DFT results

When the reaction O-InCl2* + H2O → O-InCl(OH)* + HCl (co-reactant's ligand exchange; following O-H* + InCl3 → O-InCl2* + HCl; the grafted In is bonded to one O and one OH of the surface) on hydroxylated bixbyite In2O3(111) with 3.4 bridging OH/nm² (A = 1.78 nm² per surface cell) is calculated with r²SCAN+rVV10, the ΔZPE_ads before reaction is 0.07 eV and the ZPE(separated products) − ZPE(separated reactants) is -0.07 eV.

When the band of the Si-H stretch of SiH bonded to three Si (one mode per cell) at the reacting site before the step SiH2Cl* → SiH* + HCl(g) (at two bonded surface atoms (Ge-SiH2Cl and Ge-H)) on otherwise H-passivated (110) surface of Si (in-plane cell area of 1.3 nm²) is calculated with r²SCAN+rVV10 (remark: not checked against measurements), the surface-normal component of the infrared intensity per cell is 10 km/mol.

When a recoil event initiated on the aluminum sublattice of AlAs (F-43m, cubic) (144-atom simulation box at 0 K, 4 bonded As neighbours, knock-on along [-1 -0.72 0.65] at 11° to the direction towards one of them, As atom 2.4 Å forward along the recoil axis and 0.5 Å off it) is calculated with r²SCAN molecular dynamics, the peak kinetic energy of the most energetic secondary recoil for a primary recoil of 20.6 eV is 11.1 eV, the peak kinetic energy of the most energetic secondary recoil for a primary recoil of 22.6 eV is 12.3 eV and the peak kinetic energy of the most energetic secondary recoil for a primary recoil of 24.8 eV is 13.5 eV.

We ran PBEsol on HSE06 geometries on Ag incorporated on the Si sublattice in 3C-SiC (F-43m, cubic) (3C polytype, charge 0, spin 3/2, about Td symmetry, nucleus: Si with 4 C at 1.88 to 1.89 Å, 6.18 Å from the atom with the most spin, mean of 12 alike) and found that its ∫(ρ↑ − ρ↓) dV over the atom's Voronoi cell is 0.005 electrons.

We ran DD-RSH-CAM on Pd on Ge's site in alpha-GeSe (Pnma) (remark: less sure for a partly filled d or f shell) and found that its acceptor ionization energy (0/-1) is 0.51 eV, its (0/-1) charge transition level below the CBM is 0.79 eV, its (-1/-2) charge transition level above the VBM is 0.93 eV and its (-1/-2) charge transition level below the CBM is 0.37 eV.

We ran harmonic transition-state theory on r²SCAN+rVV10//rev-vdW-DF2 on the reaction CoCp(CO)2* → CoCp(CO)* + CO* on Si-terminated CoSi2(111) precovered with 8.1 H per nm² (1.49 nm² cell) (remark: the same calculation in rev-vdW-DF2 missed its lab check on clean surfaces' barriers; the layer has a lower arrangement that the search missed; may be too fast, as any rise to the separated fragments isn't counted) and found that its log10(kf/s⁻¹) at 200 °C is 6.0, its log10(kf/s⁻¹) at 300 °C is 7.1, its log10(kf/s⁻¹) at 400 °C is 7.8 and its log10 of the reactive sticking coefficient at 300 °C, neglecting site blocking by the layer is -0.5.

When a Ga atom (bonded to 4 O at 1.84 to 1.94 Å) in amorphous phase of In-Ga-Zn-O with 2:3:1 cation stoichiometry (no defects, quench #4) is calculated with LAK on r²SCAN geometries (remark: such values missed their lab check; a learned potential made the glass), the nuclear quadrupole coupling constant C_Q of ⁷¹Ga is 16.2 MHz.

When the Zn interstitial in anatase TiO2 (lowest-energy state along the hop path) is calculated with GGA-PBEsol (remark: not checked against measurements), the V_rel (q = +2, EF = VBM) is 8.0 Å^3 and the relaxation volume (charge state +2, electron reservoir at the CBM) is 5.6 Å^3.